Relaxed structures from a DFT study of the gas-phase oxidative addition RhCl3 + Si2H6 → Rh(SiH3)2Cl3

They can include metastable forms and fragments. Learned potentials proposed many of the starting structures.

A free molecule (3 Cl, 6 H, 1 Rh and 2 Si atoms, triplet), relaxed in ωB97X-D3(BJ):
12
pbc="F F F"
Rh -0.775 -1.123 0.301
Cl -2.338 -0.276 -1.062
Cl -1.538 -0.711 2.44
Cl 1.144 -2.249 0.563
Si 0.571 -0.244 -1.521
H 0.32 -1.408 -2.406
H 2.001 -0.111 -1.194
H 0.044 1.002 -2.105
Si -0.02 0.949 1.194
H -1.119 1.91 1.385
H 0.807 1.492 0.077
H 0.903 0.769 2.327

The reactants' complex (3 Cl, 6 H, 1 Rh and 2 Si atoms, singlet), relaxed in ωB97X-D3(BJ):
12
pbc="F F F"
Rh 0.641 -0.979 -1.443
Cl 0.441 -0.653 -3.637
Cl 0.757 -3.177 -1.788
Cl -1.528 -0.884 -0.944
Si -1.003 1.088 1.653
H -1.649 -0.116 2.217
H -1.898 1.859 0.764
H -0.495 1.957 2.747
Si 0.847 0.408 0.413
H 0.725 0.8 -1.131
H 0.972 -1.182 0.324
H 2.19 0.879 0.826
